Calculated properties

Task: estimate the r2SCAN with HSE06 band edges result for the point defect Al$_{\mathrm{Ti}}$ in Sr$_4$Zr$_3$TiO$_{12}$ (P-1) (Δμ at the growth limit of lowest defect ΔH$_f$) (remark: further charges may be stable).
Answer: formation energy ΔE$_f$ with the Fermi level at the center of the bandgap 0.18 eV

Task: estimate the r2SCAN with HSE06 band edges result for the point defect Nb$_{\mathrm{Hf}}$ in tetragonal perovskite SrHfO$_3$ (Δμ at the growth limit of lowest defect ΔH$_f$) (remark: further charges may be stable; The perfect crystal gains by a distortion that a defect or a carrier set off in another calculation, so it is probably unstable at 0 K, and these numbers are for the undistorted form).
Answer: formation energy ΔE$_f$ with the Fermi level at the center of the bandgap -1.10 eV